DFT (r2SCAN) predicts that Sr₂Cu₄ZnSi₃ (P-4m2, No. 115) has a reflectivity for light of wavelength 450 nm of 49 %, a reflectivity for light of wavelength 550 nm of 57 %, a reflectivity for light of wavelength 633 nm of 61 % and a reflectivity for light of wavelength 650 nm of 62 %.
DFT (r2SCAN) gives BaPtGa₆ (P4/mmm, No. 123) a reflectivity for light of wavelength 450 nm of 53 %, a reflectivity for light of wavelength 550 nm of 53 %, a reflectivity for light of wavelength 633 nm of 57 % and a reflectivity for light of wavelength 650 nm of 57 %.
DFT (r2SCAN) predicts that ZrTi₂NiIr₂Al₃ (Amm2, No. 38) has a reflectivity for light of wavelength 450 nm of 52 %, a reflectivity for light of wavelength 550 nm of 53 %, a reflectivity for light of wavelength 633 nm of 56 % and a reflectivity for light of wavelength 650 nm of 57 %.
DFT (r2SCAN) predicts that NbV₃W₄ (P4/mmm, No. 123) has a reflectivity for light of wavelength 450 nm of 57 %, a reflectivity for light of wavelength 550 nm of 56 %, a reflectivity for light of wavelength 633 nm of 58 % and a reflectivity for light of wavelength 650 nm of 58 %.
DFT (r2SCAN) gives V₁₁Pt (Immm, No. 71) a reflectivity for light of wavelength 450 nm of 54 %, a reflectivity for light of wavelength 550 nm of 55 %, a reflectivity for light of wavelength 633 nm of 59 % and a reflectivity for light of wavelength 650 nm of 60 %.
DFT (r2SCAN) predicts that TiNb₂Sn (P4/mmm, No. 123) has a reflectivity for light of wavelength 450 nm of 57 %, a reflectivity for light of wavelength 550 nm of 58 %, a reflectivity for light of wavelength 633 nm of 58 % and a reflectivity for light of wavelength 650 nm of 58 %.
DFT (r2SCAN) gives Sc₂CoRu (Fm-3m, No. 225) a reflectivity for light of wavelength 450 nm of 43 %, a reflectivity for light of wavelength 550 nm of 46 %, a reflectivity for light of wavelength 633 nm of 52 % and a reflectivity for light of wavelength 650 nm of 51 %.
DFT (r2SCAN) predicts that CaYRh₂Ga (Imm2, No. 44) has a reflectivity for light of wavelength 450 nm of 46 %, a reflectivity for light of wavelength 550 nm of 45 %, a reflectivity for light of wavelength 633 nm of 51 % and a reflectivity for light of wavelength 650 nm of 51 %.
DFT (r2SCAN) gives Sr₂AgZnN (P2₁/m, No. 11) a reflectivity for light of wavelength 450 nm of 32 %, a reflectivity for light of wavelength 550 nm of 33 %, a reflectivity for light of wavelength 633 nm of 36 % and a reflectivity for light of wavelength 650 nm of 40 %.
DFT (r2SCAN) predicts that PdZn2 (C2/c) has a reflectivity for light of wavelength 450 nm of 51 %, a reflectivity for light of wavelength 550 nm of 62 %, a reflectivity for light of wavelength 633 nm of 63 % and a reflectivity for light of wavelength 650 nm of 64 %.
DFT (r2SCAN) gives rock-salt scandium arsenide a reflectivity for light of wavelength 450 nm of 41 %, a reflectivity for light of wavelength 550 nm of 42 %, a reflectivity for light of wavelength 633 nm of 43 % and a reflectivity for light of wavelength 650 nm of 43 %.
DFT (r2SCAN) predicts that MgTi₂In₃ (P4/mmm, No. 123) has a reflectivity for light of wavelength 450 nm of 57 %, a reflectivity for light of wavelength 550 nm of 55 %, a reflectivity for light of wavelength 633 nm of 56 % and a reflectivity for light of wavelength 650 nm of 55 %.
DFT (r2SCAN) gives Sr₂AuSn₃ (Fmmm, No. 69) a reflectivity for light of wavelength 450 nm of 45 %, a reflectivity for light of wavelength 550 nm of 48 %, a reflectivity for light of wavelength 633 nm of 49 % and a reflectivity for light of wavelength 650 nm of 49 %.
r²SCAN+rVV10 gives La6PdSe5 (C2/m) a reflectivity for light of wavelength 450 nm of 26 %, a reflectivity for light of wavelength 550 nm of 20 %, a reflectivity for light of wavelength 633 nm of 29 % and a reflectivity for light of wavelength 650 nm of 37 %.
r²SCAN+rVV10 predicts that Sr₃Au₂Sb₂ (C2/m, No. 12) has a reflectivity for light of wavelength 450 nm of 47 %, a reflectivity for light of wavelength 550 nm of 34 %, a reflectivity for light of wavelength 633 nm of 31 % and a reflectivity for light of wavelength 650 nm of 32 %.
DFT (r2SCAN) predicts that Ti₁₁Sb₅ (I422, No. 97) has a reflectivity for light of wavelength 450 nm of 43 %, a reflectivity for light of wavelength 550 nm of 47 %, a reflectivity for light of wavelength 633 nm of 54 % and a reflectivity for light of wavelength 650 nm of 55 %.